Computed values

With r²SCAN, we obtain for a v_Ti^0 center in Ti2MnIr2CoAl2 [P-4m2] (32-site supercell) (remark: doubtful) a density of states within about 0.4 eV of the Fermi level of 0.399 states/eV per atom, a spin polarisation near the Fermi level of 62.36 %, a net spin moment of the cell of 8.001 μB and a largest spin moment on one atom of 3.835 μB.
With GGA-PBEsol, we obtain for Rh7Pt5 [C2/m] a density of states within about 0.4 eV of the Fermi level of 1.543 states/eV per atom, a shear modulus (Hill average) of 136.0 GPa, a Young's modulus (Hill average) of 353.3 GPa and a Poisson's ratio (Hill average) of 0.299.
Calculations on a v_Ti^0 center (13-fold site) in Ti6PtGe2 [P-62m] (27-site supercell) with HSE yield a density of states within about 0.4 eV of the Fermi level of 0.758 states/eV per atom.
With r²SCAN, we obtain for a v_Sn^0 center in Ba2SnBiO6 [Fm-3m] (40-site supercell) a density of states within about 0.4 eV of the Fermi level of 0.032 states/eV per atom.
Calculations on ScPd2Zn3 [P6/mmm] with r2SCAN+SOC yield a density of states within about 0.4 eV of the Fermi level of 0.524 states/eV per atom.
Calculations on a Bi_Sn center in SrMgAlSn2 [I-4m2] (sublattice concentration 1/10) with MGGAC yield a density of states within about 0.4 eV of the Fermi level of 0.277 states/eV per atom.
With HSE, we obtain for a H_i^0 center in ZrIn3 [I4/mmm] (36-site supercell) a density of states within about 0.4 eV of the Fermi level of 0.273 states/eV per atom.
With r²SCAN, we obtain for Sc2SbSe [Pnma] a density of states within about 0.4 eV of the Fermi level of 0.496 states/eV per atom.
With r²SCAN, we obtain for TiNb2N3 [P-6m2] a density of states within about 0.4 eV of the Fermi level of 0.352 states/eV per atom.
With HSE, we obtain for FeIr4Co3 [I4/mmm] a density of states within about 0.4 eV of the Fermi level of 0.551 states/eV per atom, a spin polarisation near the Fermi level of 12.73 % and a largest spin moment on one atom of 3.541 μB.
With r²SCAN, we obtain for Zn substituting for Pd (next to 4 Hf and 8 Pd) in HfPd6Al [P4/mmm] (1 in 24) a density of states within about 0.4 eV of the Fermi level of 0.188 states/eV per atom.
Calculations on a Li_Ag center (14-fold site) in La4PdAg3 [P4/mmm] (sublattice concentration 1/12) with GGA-PBEsol yield a density of states within about 0.4 eV of the Fermi level of 1.012 states/eV per atom.